gaseous Fe(acnac)3, acnac: 4-methylamino-3-penten-2-onato; ωB97M-V//PBE0-D3(BJ) (remark: a ground state's spin is unsure); energy of the sextet relative to the doublet: 8.5 kJ/mol; energy of the quartet relative to the doublet: 45.4 kJ/mol
gaseous Mn(iPrCp)2; ωB97M-V//PBE0-D3(BJ) (remark: a ground state's spin is unsure); energy of the sextet relative to the doublet: 9.5 kJ/mol
gaseous Mn(C5Me5)2; r2SCAN-D4//PBE0-D3(BJ); energy of the sextet relative to the doublet: 76.3 kJ/mol
gaseous Mn(MeCp)2; r2SCAN-D4//PBE0-D3(BJ) (remark: a ground state's spin is unsure); energy of the sextet relative to the doublet: 34.1 kJ/mol